Computed values

| Crystal | System | Theory | Pb–N(ring) distance [Å] | Pb–O(hydroxo) bond length [Å] | Shortest Pb–O(water) distance [Å] | Longest Pb–O(H2O) bond [Å] |
|---|---|---|---|---|---|---|
| Pb(C3H4N2)(OH)(H2O)2⁺ (aq) | distorted seesaw, singlet, ligand bound by 1 ring N, protonated at ring N; ligand, in any protonation state: pyrazole | B3LYP-D4/C-PCM with no outer waters | 2.475 | 2.252 | 2.634 | 2.652 |